DFT results

| compound | space group | system | functional | mean nearest-neighbour (NN) spacing [Å] | film thickness measured between the outermost atomic centers [Å] | shortest interatomic contact [Å] |
|---|---|---|---|---|---|---|
| TaMnCo2 (110) | Fm-3m, cubic | 6.2 Å slab | r2SCAN | 2.495 | 4.370 | 2.427 |
| Y4AlCl5 (010) | C2/m, monoclinic | 7.5 Å slab | r2SCAN | 2.693 | 6.925 | 2.635 |